We ran r2SCAN meta-GGA on the Li–Lu complex (Li_{i}–Lu_{Hf}) in m-hafnia (charge state 0) (remark: such values missed their lab check, which had only other elements) and found that its ΔE_B(Hf 4f) w.r.t. perfect bulk (initial-state approx., 1 atom, 3.3 Å from defect center) is -0.06 eV and its ΔE_B(Hf 4f) w.r.t. perfect bulk (initial-state approx., 1 atom, 3.6 Å from defect center) is 0.04 eV.